Simulation summary

At the transition-state theory on optB88-vdW//r²SCAN+rVV10 (no better than guessing on published processes) level, the initial uptake of Mo(CO)6 with no inhibitor on bare Mo(110) versus GaN(0001), with OH on three in four of the top Ga atoms and H2O on the rest (precursor at 10 Pa) (remark: r2SCAN+rVV10 missed its lab check on sticking probabilities; first steps on ideal surfaces, not a film's selectivity; the slab has a lower form; this approach missed its lab check on selectivity; uptake on Mo(110) may be too high) shows a log10 of the uptake rate on Mo(110) over that on GaN (150 °C) of 15.0, a log10 of the uptake rate on Mo(110) over that on GaN (250 °C) of 12.9 and a log10 of the uptake rate on Mo(110) over that on GaN (350 °C) of 11.5.